First-principles data

clean Cu(111) surface, reaction C2F3O2* + H2O → CF3COOH + OH* at a full inhibitor layer of CF3COOH (bound by CF3COOH → C2O2F3* + ½ H2; 6.1 per nm²), 1.48 nm² supercell by r2SCAN+rVV10 → dTS(H–O) of the bond formed in the reaction 0.98 Å, dTS(O–H) of the bond cleaved in the reaction 2.01 Å, smallest of the 3 scissile oxygen–copper bond distances at the transition state 2.19 Å, longest oxygen–copper distance in the transition state among the 3 such bonds broken in the reaction 2.73 Å, lower bound on the magnitude of the imaginary vibrational frequency at the transition state 269 cm⁻¹, zero-point correction to the TS energy referenced to the separated reactants 0.08 eV
hydroxylated (-111) surface of monoclinic HfO₂ with terminal and bridging OH coverages of 2.3 and 2.3 nm⁻², respectively, reaction OH* + BuSH → SBu* + H2O (BuSH = butanethiol), 1.31 nm² supercell by r2SCAN+rVV10 → dTS(H–O) of the bond formed in the reaction 1.42 Å, dTS(Hf–S) of the bond formed in the reaction 2.76 Å, dTS(S–H) of the bond cleaved in the reaction 1.51 Å, lower bound on the magnitude of the imaginary vibrational frequency at the transition state 354 cm⁻¹